Calculated properties

| Compound | System | Functional | Remark | d_NN of Ar [Å] | Number of nearest neighbours of Ar |
|---|---|---|---|---|---|
| excess argon atom in a-TiSi | arithmetic mean over the sampled cells, lowest-energy position | r2SCAN | a most stable site has a host atom moved to another place, and a lower one may have been missed; a learned potential made the glass | 2.57 | 4.3 |